First-principles data

Within PET-MAD-S 1.6 (machine-learned potential), Ag5Al (space group P4/mmm, tetragonal) is found to have an atomic volume of 17.0 A^3/atom.
Within MACE-MPA-0 (machine-learned potential), Na3ClBr2 (space group P-3m1) (remark: without LO-TO splitting) is found to have a highest optical phonon frequency at Γ of 227 1/cm.